Calculated properties

| crystal | symmetry | functional | remark | excess enthalpy over a mechanical mixture of C2/m LaSe₂ and C2/m YSe₂ [meV per atom] |
|---|---|---|---|---|
| LaYSe4 | C2/m | LDA | doubtful: it includes the strain energy of another functional's geometry | 24.14 |